First-principles data

Crystal	Space group	Case	Method	Remark	E_f [eV]
Ga6AlAsSb6	R3m	neutral point defect Sb_Ga (site 2 of 6), 42-atom cell, μi = μi(pure element)	MACE-MPA-0 (machine-learned potential)	-	1.10
Ti5Al11	P4mm	neutral point defect Ti_Al (site 1 of 7), supercell size: 32 atoms, chemical potential limit: Ti-rich	r²SCAN	-	-0.28
Sc5InN6	Pmmm	neutral point defect V_Sc (site 2 of 3), 48-atom cell, μi = μi(pure element)	PET-OMat-S (machine-learned potential)	-	8.89
Ti5Te4	I4/m	neutral point defect V_Ti (12-fold site), supercell size: 27 atoms, chemical potential limit: Ti-rich	PET-MAD-S 1.6 (machine-learned potential)	-	1.58
stillwellite-type lead borophosphate	-	neutral point defect P_i, 24-atom cell, μi = μi(pure element)	r2SCAN+rVV10	-	4.44
Pd2SnSe3	P-3	neutral point defect Pd_i, 36-atom cell, μi = μi(pure element)	rev-vdW-DF2	-	-0.30
ScHfCo4	F-43m	neutral point defect V_Co, 24-atom cell, μi = μi(pure element)	r²SCAN	doubtful: the cells may be in different spin or electronic states, so their differences needn't come from the stated change	-0.19
La2AgCu3As4	P-4m2	neutral point defect O_i, 30-atom cell, μi = μi(pure element)	MACE-MPA-0 (machine-learned potential)	doubtful	-2.15
In6GaPAs6	R3m	neutral point defect Ga_As (site 1 of 6), 42-atom cell, μi = μi(pure element)	DFT-LDA	doubtful: it includes the strain energy of another functional's geometry	1.72
Ba2Mg2Ga	C2/c	neutral point defect Ga_Mg, 40-atom cell, μi = μi(pure element)	GGA-PBEsol	doubtful: it relaxed to a cell whose proportions differ from the given one's by over 8%	-0.63
LaFe2Ga9	P6/mmm	neutral point defect V_Fe, 24-atom cell, μi = μi(pure element)	HSE	doubtful: it includes the strain energy of another functional's geometry	-0.33
Hf2ZrIrAu2Al3	Amm2	neutral point defect V_Zr, 36-atom cell, μi = μi(pure element)	GGA-PBEsol	-	3.66
U2W	I4/mmm	neutral U vacancy, 27-atom cell, W-rich	SOGGA	doubtful: it includes the strain energy of another functional's geometry	2.76
InAl5N5P	Cm	neutral point defect V_N (site 3 of 5), 36-atom cell, μi = μi(pure element)	N12	doubtful: it includes the strain energy of another functional's geometry	3.91
Y2Pt2Bi	P4/mbm	neutral point defect Pt_Y, 30-atom cell, μi = μi(pure element)	GGA-PBEsol	-	2.84
GaAl6P7	R3	neutral Cu interstitial, 28-atom cell, from the pure elements	PET-OMat-S (machine-learned potential)	-	1.31
LaAgSeTe	P21/c	neutral Te-on-Se antisite, 32-atom cell, from the pure elements	r²SCAN	-	0.93
Mg3IrZn8	Cm	neutral point defect C_i, 36-atom cell, μi = μi(pure element)	HSE	doubtful: it includes the strain energy of another functional's geometry	3.42
Y2ZnAl3	Fmmm	neutral Zn vacancy, 36-atom cell, from the pure elements	HSE	doubtful: it includes the strain energy of another functional's geometry	1.73
Ba3Nb4O12	Im-3m	neutral point defect V_Ba, 38-atom cell, μi = μi(pure element)	HSE	doubtful: it includes the strain energy of another functional's geometry	3.78
calcium difluoride (CaF2)	P-62m	neutral point defect H_i, supercell size: 27 atoms, chemical potential limit: F-rich	HSE	doubtful: it includes the strain energy of another functional's geometry	3.27
Tl2ZnI4	P2_1	neutral point defect V_Zn, 28-atom cell, μi = μi(pure element)	r²SCAN	-	3.28
Ta2W3Mo2	C2/m	neutral point defect N_i, 28-atom cell, μi = μi(pure element)	r2SCAN+D3(BJ)-ATM+SOC	doubtful: it includes the strain energy of another functional's geometry	-0.58
PbReF6	R-3	neutral point defect Re_i, 32-atom cell, μi = μi(pure element)	BEEF-vdW	doubtful: it includes the strain energy of another functional's geometry	4.40
Rb2AgCoCl6	Fm-3m	neutral point defect V_Ag, 40-atom cell, μi = μi(pure element)	GGA-PBEsol	doubtful	0.47
ordered Sn0.5Si2Ge1.5C	Cm	neutral point defect C_i, 30-atom cell, μi = μi(pure element)	HSE	doubtful: it includes the strain energy of another functional's geometry	1.18
Sc6N5	C2/m	neutral point defect V_N (site 3 of 3), supercell size: 33 atoms, chemical potential limit: Sc-rich	optB86b-vdW	doubtful: it includes the strain energy of another functional's geometry	0.17
Cs2HgClBr3	Immm	neutral Hg interstitial, 35-atom cell, from the pure elements	HSE	doubtful: it includes the strain energy of another functional's geometry	0.61
La2CuIn7	P4mm	neutral point defect V_In (site 3 of 5), 30-atom cell, μi = μi(pure element)	r2SCAN+D3(BJ)	-	-0.21
Ga6AlN3P4	R3m	neutral point defect Al_Ga (site 2 of 6), 42-atom cell, μi = μi(pure element)	OFR2	doubtful: it includes the strain energy of another functional's geometry	-0.34
In2GaAl3N6	R3	neutral point defect V_In (site 1 of 2), 48-atom cell, μi = μi(pure element)	HSE	doubtful: it includes the strain energy of another functional's geometry	6.17
BeInAlSe4	I-4	neutral point defect Al_Be, 56-atom cell, μi = μi(pure element)	r2SCAN+SOC	doubtful: it includes the strain energy of another functional's geometry	0.68